Computed values

At the PBEsol level, the Pb_Ba defect in orthorhombic BaZrO3 (barium zirconate) in Imma (1/8 substitution) shows a substitution energy of 4.36 eV.
At the HSE06 level, the V_Zr⁰ defect (site 1 of 3) in monoclinic Zr8NO3 in C2/m (36-atom supercell) shows a density of states within about 0.4 eV of the Fermi level of 0.356 states/eV per atom.
According to OFR2, Sr4Ag6AlGaSn8 in I-42m has a calculated band gap of 0.00 eV.
At the LDA level, a sheet of monoclinic ZrSnS3Se in Cm (2 layers thick) (remark: doubtful: the smearing may have much effect on the result) shows an ionization potential of 6.47 eV.